| formula | case | method | bond length C-C (the shortest at the defect) [Å] | net spin moment [μB] |
|---|---|---|---|---|
| 4H-silicon carbide | nearest-neighbor Sc_Si–C_Si pair, 4H polytype, charge 0, Cs symmetry | DFT (r2SCAN) | 1.418 | 1 |